Computed values

a mean-field microkinetic model on r2SCAN+rVV10//rev-vdW-DF2 (worse than guessing on published processes) gives thermal ALD of Ru on Ru(0001) from Ru(EtCp)2, then O2, then NH3 (doses: 10 Pa for 2 s then 100 Pa for 10 s then 100 Pa for 10 s, with 5 s purges) (remark: this model missed its lab check; the model has no sink for the precursor's carbon, so any that stays limits growth) a T_low of the atomic layer deposition window, scanned from 50 to 400 °C of 350 °C. r2SCAN meta-GGA predicts that WSi2 in I4/mmm (C11b structure, under a constant hydrostatic pressure of 4 GPa, in tension along [100], other stresses relaxed, stress and strain counted from the hydrostatic state) (remark: past the first instability in r2SCAN) has a true tensile stress σ at ε = 15% of 42.2 GPa, a true tensile stress σ at ε = 16.2% of 42.2 GPa and a true tensile stress σ at ε = 17.5% of 39.5 GPa. r2SCAN+rVV10 gives 4H-SiC(0001), with one H on each top Si atom, after replacing 6.1 H per nm² by F (cell area 0.98 nm²) (remark: on the hexagonally stacked one of this polytype's two terraces) an initial-state mean Bader charge of the surface silicon atoms that go on to bond 1 added F of 2.87 e, a final-state mean Bader charge of surface silicon bonded to 1 added F of 3.05 e, a mean d(Si–C) of intact back bonds, pre-modification, surface Si receiving 1 added F of 1.879 angstrom and an avg. Si-C back bond length, modified surface, intact bonds, surface Si with 1 added F of 1.868 angstrom. r2SCAN+rVV10 predicts that MoO2Cl2 adsorbed on a full inhibitor layer of (diethylamino)trimethylsilane (bound by SiMe3(NEt2) + H* → SiC3H9* + C4H11N; 2.7 per nm²), less one molecule per cell, on amorphous Al2O3 with 7.2 OH per nm² (1.11 nm² cell) (remark: not checked against measurements; one patch of a glass that a learned potential made; the slab has a lower form) has a non-dissociative adsorption energy (negative if bound) of -1.25 eV. rev-vdW-DF2 on r2SCAN+rVV10 geometries predicts that one Pt atom on defect-free freestanding single-layer 1H-MoS2 (remark: not checked against measurements) has a penetration barrier through the sheet from the landing site of 4.68 eV. PBE0-D3(BJ) gives the gas-phase reaction GeH3(vinyl) → GeH3 + vinyl a Ge-C bond length to the leaving ligand in the reactant of 1.931 angstrom, a total Wiberg-Mayer bond order to the leaving ligand of 0.94, an inverse compliance constant of the breaking bond of 277 N/m, a QTAIM charge of the leaving ligand in the reactant of -0.39 e and an electronic dissociation energy to frozen fragments of 382 kJ/mol. r2SCAN+rVV10 predicts that polar orthorhombic (Pca21) ZrO2 with Gd on 6.25% of the cation sites and Ta on 6.25% of the cation sites (stress-free, one quasi-random Zr28Gd2Ta2O64 cell, single domain, axis 1 the long one and 3 along the polarization as counted from fluorite) (remark: not checked against measurements) has a second-order elastic constant C44 of 85 GPa, a second-order elastic constant C55 of 86 GPa and a second-order elastic constant C66 of 122 GPa. rev-vdW-DF2//r2SCAN+rVV10 predicts that the reaction SiCl2(g) + H* → SiHCl2* (insertion in a surface bond) at a surface Ge atom on (110) face of germanium capped with hydrogen atoms (surface supercell of 1.36 nm²) (remark: not checked against measurements) has a pre-reaction adsorption energy, negative when bound of -0.59 eV and a reaction energy relative to the separated reactants of -1.77 eV.